Calculated properties

crystal, symmetry, case, method, remark, result
HfSeS, -, two-dimensional structure, PET-OMAD-S (machine-learned potential), -, formation energy from the elements -1.45 eV/atom
HfMoN2, P-6m2, "(11-20) surface, 7.3 Å thin film", DFT (PBEsol), -, E_surf 2.42 J/m2
AlBN2, P3m1, "(11-20) surface, 7.1 Å thin film", PET-OMAD-S (machine-learned potential), -, E_surf 1.10 J/m2
Si3Ge7, R3m, "neutral Si interstitial, 40-atom cell, Si-rich", vdW-DF2, doubtful: it includes the strain energy of another functional's geometry, E_f 5.09 eV
InAlAsSb, P3m1, "(11-20) surface, 13.0 Å thin film", r2SCAN meta-GGA, -, E_surf 0.53 J/m2
MnBi2Se2Te2, R-3m, -, PET-OMat-S+D3(BJ) (machine-learned potential), -, C44 21.44 GPa; Poisson's ratio (Voigt–Reuss–Hill average) 0.283
ordered PtS0.25Se1.75, Pm, "two-dimensional structure, number of layers: 2", PBE+D3(BJ), -, computed band gap 0.27 eV
LaNiSi2, Cmcm, "(0 0 1) surface, 8.2 Å thin film", DFT-LDA, -, work function 4.01 eV